Simulation summary

antipolar Pbca polymorph of Hf$_{0.5}$Zr$_{0.5}$O$_{2}$ co-substituted with lanthanum (3.12% of metal sites) and yttrium (3.12% of metal sites) and compensated by oxygen vacancies (1.56% of oxygen sites), zero stress, one Hf$_{15}$Zr$_{15}$LaYO$_{63}$ special quasirandom structure (SQS) | r2SCAN+rVV10 | mean Bader charge on La atoms: 2.12 e | mean Bader charge on Hf atoms: 2.72 e | mean Bader charge on Zr atoms: 2.69 e | mean Bader charge on Y atoms: 2.25 e | mean Bader charge on O atoms: -1.36 e
reduced-density amorphous InGaZnO$_{4}$ (ρ = 5.53 g cm⁻³), O atom (of a hydroxyl; neighbours Ga at 1.92 Å (which has 4 O), Ga at 1.92 Å (4 O); H at 0.983 Å; 0.98 Å from the defect) at interstitial H (charge -1; as a hydroxyl; nearest metals Ga at 2.3 Å, Ga at 2.4 Å, Ga at 3.0 Å, Ga at 3.0 Å and Ga at 3.1 Å) | LAK ΔSCF on r2SCAN geometries (remark: a learned potential made the glass; metals trap two of the electrons, and in HSE06 such forms are almost never as stable as charge +1; includes a lasting rearrangement of the glass; without the cell's charged background, about 0.2 eV higher per unit of positive charge) | ΔE$_{B}$(O 1s) with respect to the pristine-film O average: 2.07 eV
amorphous InGaZnO_x (In/Ga/Zn molar ratio 3/1/2), H atom (neighbours Zn at 1.67 Å (which has 3 O), In at 1.95 Å (5 O); nearest O at 2.77 and 2.81 Å) at an O vacancy holding one H (charge +1; as H on metal; the missing O was bonded to 2 In and 2 Zn; nearest metals Zn at 1.9 Å, In at 2.1 Å, In at 2.9 Å, Zn at 3.1 Å and Ga at 3.1 Å) | DFT (r2SCAN) (remark: such values missed their lab check, which had only other elements; a learned potential made the glass) | C_Q (e²qQ/h) of ²H: 0.057 MHz | EFG tensor asymmetry: 0.36
gas-phase reaction ZnCl(OEt) → ZnCl(OH) + C2H4 | r2SCAN-D4//PBE0-D3(BJ) (remark: not checked against measurements) | ΔH‡ (298 K), one step: 231.2 kJ mol⁻¹
the aqueous cleavage of the Si-O bond of SiH(OH)2-OSiH3 (a cluster model of hydrogen silsesquioxane) by water, 3 further explicit waters, in pure water, associative path | ωB97M-V/SMD//B3LYP-D4 (remark: this method missed its lab check; the change with temperature is unreliable) | maximum Gibbs energy rise from the reactants or any minimum to a later transition state at 80 °C: 92.9 kJ mol⁻¹ | log10 of the reaction rate per bond in 1/s from the Eyring equation for pure water at 80 °C: -0.9 | maximum Gibbs energy rise from the reactants or any minimum to a later transition state at 160 °C: 108.7 kJ mol⁻¹ | log10 of the reaction rate per bond in 1/s from the Eyring equation for pure water at 160 °C: -0.2
antipolar Pbca phase of ZrO$_{2}$ with 18.8% Ge substitution on the cation sublattice, zero stress, one Zr$_{26}$Ge$_{6}$O$_{64}$ special quasirandom structure (SQS) | DFT (r2SCAN) (remark: not checked against measurements) | shortest lattice parameter of the pseudocubic cell: 5.024 Å | intermediate pseudocubic lattice constant: 5.094 Å | longest pseudocubic lattice constant: 5.185 Å
trisilylamine adsorbed on fluorinated α-Al2O3(0001), with 15.3 bridging F per nm², coverage 0.73 per nm², intact | RPBE-D3//r2SCAN+rVV10 (remark: not checked against measurements) | adsorption energy, defined as E(adsorbate/surface) − E(surface) − E(free adsorbate): -0.42 eV
β-Si3N4(0001) with 6.0 OH and 6.0 NH per nm², carrying the product of O-H* + MoF6 → O-MoF5* + HF, H2 adsorbed, slab cell with a surface area of 1.50 nm² | optB88-vdW//r2SCAN+rVV10 (remark: not checked against measurements; the slab has a lower form) | energy change on adsorption of the intact molecule (negative if bound): -0.07 eV
2,2,6,6-tetramethyl-3,5-heptanedione (enol) adsorbed on amorphous SiO2 with 4.1 OH per nm², molecular adsorption, coverage 0.34 nm⁻² | rev-vdW-DF2//r2SCAN+rVV10 (remark: the same calculation in r2SCAN+rVV10 missed its lab check; one small patch, and a learned potential made the glass; the surface is metastable, as it has a lower form) | adsorption energy, defined as E(adsorbate/surface) − E(surface) − E(free adsorbate): -1.15 eV
h-BN-like AlN with 16.7% Sc substitution on the cation sublattice, layers constrained to be planar, on a wurtzite-phase (0001) template at 0% epitaxial strain, single quasirandom Al$_{40}$Sc$_{8}$N$_{48}$ supercell | r2SCAN+rVV10 (remark: not checked against measurements) | energy relative to the wurtzite film: 330.3 meV per formula unit
an isolated pair of neutral Li and Mn atoms, lowest electronic state found, relative to the separate atoms | scalar-relativistic CCSD(T) (remark: not checked against measurements) | interaction potential at an internuclear distance of 0.07 Å: 9428.9 eV | interaction potential at an internuclear distance of 0.1 Å: 5562.6 eV | interaction potential at an internuclear distance of 0.125 Å: 3913.9 eV | interaction potential at an internuclear distance of 0.15 Å: 2893.3 eV | interaction potential at an internuclear distance of 0.2 Å: 1715.4 eV | interaction potential at an internuclear distance of 0.25 Å: 1077.2 eV
HN(CH3)2 adsorbed on Ni-terminated δ-Ni2Si(100) (axes b < a < c) | detailed balance with unit sticking on r2SCAN+rVV10//rev-vdW-DF2 (remark: the same calculation in rev-vdW-DF2 missed its lab check on binding energies) | desorption rate constant at 200 °C, log10(k/s⁻¹): -0.3 | desorption rate constant at 300 °C, log10(k/s⁻¹): 2.6 | desorption rate constant at 400 °C, log10(k/s⁻¹): 4.6
GaN, Ni interstitial defect, total spin moment of 2 μB in the +2 charge state and 1 μB in the +1 charge state | DD-r2SCAN (remark: one vibration describes it poorly; such barriers missed their lab check, and real ones can be far lower) | classical electron trapping barrier from configuration-coordinate potential energy curves, defect charge +2 before capture: 0.94 eV | ΔE$_{b}$ for e⁻ capture (Marcus), initial charge state +2: 0.22 eV | hole capture barrier E$_{b}$ (classical, CCD, initial charge state q = +1): 0.11 eV | Marcus barrier for hole capture in charge state +1: 0.10 eV
Zr-substituted perovskite SrTiO$_{3}$ (1 Zr on Ti sites per 4 formula units), P4 phase in a (001) film epitaxially constrained to the SrVO$_{3}$ lattice, referred to pseudocubic axes a ≤ b | DFT (PBEsol) (remark: the same calculation in r2SCAN+rVV10 missed its lab check; for one orientation of the dopants; the cell is polar, so this may be a frozen ferroelectric's response; r2SCAN+rVV10 missed a lab check of how strain shifts anatase's soft mode; omits the quantum motion that keeps real SrTiO3 non-polar) | polar soft-mode frequency ω$_{SM}$ along a: 142 cm⁻¹ | soft TO mode frequency for E ∥ b: 142 cm⁻¹ | c-axis soft-mode frequency: 131 cm⁻¹ | relative contribution of the soft mode to the lattice dielectric constant along a: 0.22 | ratio of the soft-mode dielectric strength to the ionic permittivity along b: 0.22 | c-axis soft-mode contribution normalized to the c-axis ionic dielectric constant: 0.15
TiB$_{2}$ (space group P6/mmm, hexagonal), cobalt impurity atoms dissolved, chemical potentials bounded by the elemental phases or spontaneous vacancy formation, competing compounds not considered | PBEsol on r2SCAN geometries (remark: not checked against measurements; may not be converged with the cell's size; this route is in doubt) | equilibrium activation energy for diffusion by the interstitial mechanism, relative to its most stable site (Ti-rich limit): 5.02 eV | equilibrium activation energy for diffusion by the interstitial mechanism, relative to its most stable site (B-rich limit): 6.07 eV
HF-induced splitting of VO(OH)$_{2}$-OVO(OH)$_{2}$ (V$_{2}$O$_{5}$ model cluster) at its V–O bond with H$_{3}$O⁺ as co-reactant under aqueous conditions, 3 additional explicit water molecules, 1 M preassociated etchant, incoming ligand binds to the metal first | ωB97M-V/C-PCM//B3LYP-D4 (remark: this method missed its lab check; includes the metal's uptake of water; the metal may hold too few waters; forms with a further bridge, which can be much lower, were left out) | relative free energy of the product complex (PC) at 25 °C, with the sum of the isolated reactants set to zero: 26.6 kJ mol⁻¹
the reaction CCO* → C2* + O* on Ru(0001) precovered with 13.8 O per nm², 1.02 nm² cell | r2SCAN+rVV10//rev-vdW-DF2 (remark: not checked against measurements) | Δ$_{r}$E for separately adsorbed species: 3.54 eV
antipolar orthorhombic (Pbca) HfO2 with Al on 6.25% of the cation sites and compensating vacancies on 1.56% of the O sites, clamped to the polar phase's (111) plane at +2% biaxial strain, in its own lowest orientation, one quasi-random Hf30Al2O63 cell | HSE06 on r2SCAN+rVV10 geometries (remark: not checked against measurements) | ΔE vs. polar Pca21 film: 19.0 meV per formula unit
m-ZrO$_{2}$($\bar{1}$11) with 4.5 bridging OH nm⁻², after Br substitution of 4.5 OH nm⁻², reaction OH(surface) + HBr(g) → Br(surface) + H2O(g), A = 1.33 nm² per surface cell | RPBE//r2SCAN+rVV10 (remark: not checked against measurements) | cumulative average reaction energy up to this coverage, starting from zero: -0.24 eV | mean reaction energy between 3.0 nm⁻² and this coverage: 0.10 eV
sinoite (Si$_{2}$N$_{2}$O), Zn incorporated on the Si sublattice, charge -2, atom: N with 2 Si at 1.65 Å and 1 Zn at 1.95 Å, 2.0 Å from the defect | DFT (r2SCAN) | ground-state Bader charge of N: -2.20 e | change in N Bader charge relative to the perfect crystal: 0.13 e
Bi$_{3}$Ba (space group Pm$\bar{3}$m, cubic), r2SCAN-relaxed structure | DFT (PBEsol) (remark: without dispersion, so weakly bound layers or chains may lie too far apart; the lattice has imaginary phonons at 295 K in one or more functionals) | areal ballistic conductance for transport normal to the (001) plane: 0.546 ×10¹⁵ S/m² | areal ballistic conductance for transport normal to the (110) plane: 0.541 ×10¹⁵ S/m² | areal ballistic conductance for transport normal to the (111) plane: 0.552 ×10¹⁵ S/m²
gas-phase reaction Hf(CH3O)(MeCp)2(CH3) + C6H5OH → Hf(OC6H5)(CH3O)(MeCp)2 + CH4, second reactant: a molecular model of a phenolic hydroxyl; surface modeled: an oxidised carbon mask, or a resist | transition-state theory with Eckart tunneling on r2SCAN-D4//ωB97X-D3(BJ) (remark: not checked against measurements) | base-10 logarithm of the limiting high-pressure rate constant k$_{∞}$ in cm³ molecule⁻¹ s⁻¹ at 100 °C: -19.3 | base-10 logarithm of the limiting high-pressure rate constant k$_{∞}$ in cm³ molecule⁻¹ s⁻¹ at 200 °C: -18.8 | base-10 logarithm of the limiting high-pressure rate constant k$_{∞}$ in cm³ molecule⁻¹ s⁻¹ at 300 °C: -18.4 | base-10 logarithm of the limiting high-pressure rate constant k$_{∞}$ in cm³ molecule⁻¹ s⁻¹ at 400 °C: -18.1
AlAs, Mg incorporated on the Al sublattice, -1 charge state, 1 × 10²⁰ defects per cm³, at 300 K within the relaxation time approximation, excluding scattering by free carriers | HSE06 (partly with r2SCAN force constants) + T-matrix and Boltzmann transport (remark: the same calculation in r2SCAN missed its lab check on dopants that give free carriers; the defect's scattering is probably a little low) | upper cutoff frequency for 50% of the cumulative phonon thermal conductivity: 1.9 THz | phonon mean free path at 50% cumulative thermal conductivity: 350 nm
the reaction CHCCH* → CHC* + CH* on Si-terminated PtSi(011) (axes b < a < c) | harmonic transition-state theory on RPBE//rev-vdW-DF2 (remark: the surface itself rearranges) | log10 of the reverse rate coefficient in s⁻¹ per surface site at 300 °C, for unit coverages of the reacting species: 1.5
V_O near the a-HfO$_{2}$/a-In$_{3}$GaZn$_{2}$O$_{8}$ interface, 2.0 Å from interface 1 in a-HfO$_{2}$, coordinated by 2 Hf and 1 Zn, E$_{F}$ at the a-In$_{3}$GaZn$_{2}$O$_{8}$ VBM, chemical potential referenced to O$_{2}$ molecules | hybrid DFT (HSE06) (remark: one site in one model; not converged with the cell's size; not checked against measurements) | E^f (q = 0): 4.75 eV
amorphous TiO$_{2}$ surface with an OH density of 4.1 nm⁻², tricarbonyl(trimethylenemethane)ruthenium adsorbed on a full inhibitor layer of acetylacetone (enol) (bound by Hacac + OH* → C5H7O2* + H2O; 2.0 per nm²), less one molecule per cell,, supercell area 1.46 nm², p$_{gas}$ = 10 Pa | transition-state theory on rev-vdW-DF2//r2SCAN+rVV10 (remark: not checked against measurements; one patch of a glass that a learned potential made; with estimated vibrations) | log10 of the equilibrium fractional coverage by the intact molecule at 250 °C, ignoring reactions: -8.5
•Si≡C3 defect near the SiO$_{2}$/4H-SiC(1$\bar{1}$00) interface, interface 2, depth 0.4 Å on the 4H-SiC side | hybrid DFT (HSE06) (remark: one site in one model; a nearby site is lower; a lower state of another sort isn't counted; this method failed its lab check) | effective Hubbard correlation energy U of the defect at charge 0: 0.46 eV
gas-phase reaction Hf(CH3O)3Cp + HOSiH2OSiH2OH → Hf(OSiH2OSiH2OH)(CH3O)2Cp + CH3OH, path: direct proton transfer from the second OH; second reactant: a molecular model of a pair of neighbouring silanols; surface modeled: silica | ωB97M-V//ωB97X-D3(BJ) (remark: not checked against measurements; the saddle lies below the separated products) | ΔH‡(298 K) relative to separated reactants on the singlet surface: -61.0 kJ mol⁻¹
aqueous [Ni(OH)4]²⁻, distorted tetrahedral, triplet | B3LYP-D4/C-PCM with no outer waters | O-H bond distance (most positive H): 0.967 Å | ZPE: 124.3 kJ mol⁻¹ | harmonic vibrational wavenumber of the in-phase Ni–ligand stretch: 438 cm⁻¹ | Ni coordination number: 4
polar orthorhombic (Pca21) Hf$_{0.5}$Zr$_{0.5}$O$_{2}$ with Y on 6.25% of the cation sites and compensating vacancies on 1.56% of the O sites, in-plane lattice fixed to the polar phase's (111) plane at +3% biaxial strain, most stable orientation of this phase, one Hf$_{15}$Zr$_{15}$Y$_{2}$O$_{63}$ special quasirandom structure | HSE06 on r2SCAN+rVV10 geometries (remark: not checked against measurements) | highest occupied electronic level measured from that of the polar Pca2_1 film, with energies lined up at the anions: 0.00 eV | ΔE$_{CBM}$ vs polar Pca21 film (anion alignment): 0.00 eV
Ir(111) slab with a p(2×2) array of O adatoms in threefold fcc positions (¼ monolayer), Si atom (bonded to 2 N and 2 C) of intact adsorbed SiMe2(NMe2)2, surface coverage 0.98 nm⁻² | PBEsol ΔSCF on r2SCAN+rVV10 geometries (remark: not checked against measurements; the hole is probably overscreened in this small cell) | core-level Si 2p3/2 binding-energy shift (relative to Si bonded to 2 N and 2 C in gaseous SiMe2(NMe2)2, after adding the adsorbate-free surface's work function): 0.74 eV
•Si≡O3 defect near the interface of SiO$_{2}$ on Si-strained Si$_{0.75}$Ge$_{0.25}$(001), 3.6 Å into the amorphous SiO2 from interface 2, total charge 0, reaction: Si• + H2 → Si-H + H | r2SCAN+rVV10 (remark: one path at one site in one model; the same calculation in HSE06 missed its lab check) | forward energy barrier: 0.47 eV